r2SCAN gives Ba3P3N7 (P2/c) an electron effective mass for density of states calculations of 3.7 m_0, a conduction band effective density of states Nc at 300 K of 1.8e+20 cm⁻³, a ΔE to next CB of 0.31 eV, an effective mass of holes of 1.7 m_0, a density of states effective mass of holes of 4.9 m_0 and a valence band effective density of states Nv at 300 K of 2.7e+20 cm⁻³.